Q: What does DFT (r2SCAN) give for the (001) surface of BeTiN2 [Pna21]?
A: The surface energy γ is 1.71 J m⁻².